{"compound": "pristine W(110)", "system": "reaction Hf(MeCp)2Me2 → C14H19Hf* + H* (by C-H scission; Hf(MeCp)2Me2 = dimethylbis(methylcyclopentadienyl)hafnium) at a full inhibitor layer of aniline (bound by aniline → C6H6N* + ½ H2; 2.0 per nm²), less one molecule per cell,, 1.48 nm² cell", "method": "optB88-vdW//r2SCAN+rVV10", "remark": "not checked against measurements; an unconfirmed saddle", "saddle-point energy relative to the isolated reactants [eV]": -0.43, "Ea from the adsorbed state [eV]": 0.27, "TS energy on the inhibited surface relative to that on the uninhibited surface, each at its best site [eV]": 1.23}
{"compound": "methylated amorphous SiO2 with 2.8 × 10¹⁴ Si-CH3/cm² and 1.4 × 10¹⁴ OH/cm² (SiOCH model)", "system": "reaction O-H* + Ru(tmm)(CO)3 → O-Ru(CO)3(tmm·H)* (Ru(tmm)(CO)3 = tricarbonyl(trimethylenemethane)ruthenium) at a full inhibitor layer of (dimethylamino)dimethyl(3,3,3-trifluoropropyl)silane (bound by SiMe2(C2H4CF3)(NMe2) + H* → SiC5H10F3* + C2H7N; 0.7 per nm²), 1.45 nm² cell", "method": "optB88-vdW//r2SCAN+rVV10", "remark": "not checked against measurements; an unconfirmed saddle; one patch of a glass that a learned potential made; the slab may have a lower form", "saddle-point energy relative to the isolated reactants [eV]": 1.31, "Ea from the adsorbed state [eV]": 2.09, "TS energy on the inhibited surface relative to that on the uninhibited surface, each at its best site [eV]": 1.08}
{"compound": "amorphous Al2O3 with 7.2×10¹⁴ OH/cm²", "system": "reaction OH* + AcOH → OAc* + H2O (AcOH = acetic acid), 1.11 nm² cell", "method": "ωB97M-V//r2SCAN+rVV10", "remark": "r2SCAN+rVV10 missed its lab check on barriers; one patch of a glass that a learned potential made; the slab has a lower form", "saddle-point energy relative to the isolated reactants [eV]": -0.85}
{"compound": "bare TiN(100)", "system": "reaction Si2Cl6 → SiCl3* + SiCl3*, 1.16 nm² cell", "method": "rev-vdW-DF2//r2SCAN+rVV10", "remark": "r2SCAN+rVV10 missed its lab check on barriers", "saddle-point energy relative to the isolated reactants [eV]": -2.29}
{"compound": "pristine Ru(0001)", "system": "reaction Ti(NMe2)4 → C8H23N4Ti* + H* (by C-H scission; Ti(NMe2)4 = tetrakis(dimethylamido)titanium) at a full inhibitor layer of butanethiol (bound by BuSH → C4H9S* + ½ H2; 5.7 per nm²), 1.57 nm² cell", "method": "rev-vdW-DF2//r2SCAN+rVV10", "remark": "not checked against measurements; a surface atom is drawn up, over an unknown barrier; from a constrained structure, not a true saddle", "saddle-point energy relative to the isolated reactants [eV]": 4.86, "Ea from the adsorbed state [eV]": 5.38, "TS energy on the inhibited surface relative to that on the uninhibited surface, each at its best site [eV]": 7.50}
{"compound": "organosilicate glass (SiCOH) with one methyl group to three Si (modelled as Si30C10O55H30)", "system": "reaction Si-CH3 + NH3 → Si-NH2 + CH4 of one molecule with one Si-CH3 bond, at one 1.83 Å bond picked as typical, with the attacked Si bonded to 3 O and 1 C, and the leaving C to 3 H and 1 Si at angles of 108°, 112° and 113° to the bond", "method": "PBE0-D3(BJ) on r2SCAN+rVV10 geometries", "remark": "barely checked against measurements; the glass is a bond-switching model; probably about 0.2 eV too low, to judge by coupled cluster on molecules", "E(TS) − E(free molecule) − E(empty glass) [eV]": 2.11, "barrier height from the molecule's lowest-energy configuration adjacent to the bond [eV]": 2.35}
{"compound": "pristine Cu(111)", "system": "reaction HfCp(NMe2)3 → Hf(C5H5)(NMe2)2* + NMe2* (HfCp(NMe2)3 = (cyclopentadienyl)tris(dimethylamido)hafnium) at a full inhibitor layer of butylphosphonic acid (bound by BuPO3H2 → PC4H10O3* + ½ H2; 5.4 per nm²), 1.48 nm² cell", "method": "optB88-vdW//r2SCAN+rVV10", "remark": "not checked against measurements; a surface atom is drawn up, over an unknown barrier; from a constrained structure, not a true saddle; its electronic state is in doubt; the inhibitors move aside, over an unknown barrier", "saddle-point energy relative to the isolated reactants [eV]": 2.67, "Ea from the adsorbed state [eV]": 3.44, "TS energy on the inhibited surface relative to that on the uninhibited surface, each at its best site [eV]": 3.06}
{"compound": "amorphous Si3N4 film surface with NH2 and NH site densities of 4.3 and 4.3 nm⁻², respectively", "system": "reaction [C11H19O2]* + MoCl5 → Cl* + [C11H19O2]MoCl4 at a full inhibitor layer of 2,2,6,6-tetramethyl-3,5-heptanedione (enol) (bound by Hthd + NH2* → C11H19O2* + NH3; 1.7 per nm²), less one molecule per cell,, 1.16 nm² cell", "method": "optB88-vdW//r2SCAN+rVV10", "remark": "not checked against measurements; a higher saddle may lie on the way; from a constrained structure, not a true saddle; its edge-sharing tetrahedra may be unusually reactive; one patch of a glass that a learned potential made; the reference layer relaxed to a lower form; the slab has a lower form", "saddle-point energy relative to the isolated reactants [eV]": 2.25}